Calculated properties

Q: What does r2SCAN give for the 11 O atoms (those within 4 Å of the defect) at an O vacancy (charge +2; the missing O was bonded to 1 In and 2 Ga; nearest metals In at 2.2 Å, Ga at 2.7 Å, Ga at 2.8 Å, In at 3.3 Å and Ga at 3.5 Å) in amorphous In-Ga-Zn oxide (In:Ga:Zn = 1:4:1) (remark: not checked against measurements; a learned potential made the glass; without the cell's charged background, about 0.2 eV higher per unit of positive charge)?
A: The mean initial-state O 1s binding-energy shift (relative to the same atoms without the defect) is 0.13 eV.